orthorhombic YSc6InN8 (Cmmm, no. 65), under biaxial strain of +4.5% in the (001) plane by PET-OMAD-S (machine-learned potential) -> strain energy per atom 58.99 meV atom⁻¹, average in-plane stress (σxx + σyy)/2 (tensile > 0) 16.63 GPa
LaScNb2O8 (I-4), +3% uniaxial strain along [001] by DFT-PBEsol -> strain energy per atom 4.466 meV atom⁻¹, applied uniaxial stress (σ > 0 for tension) 4.082 GPa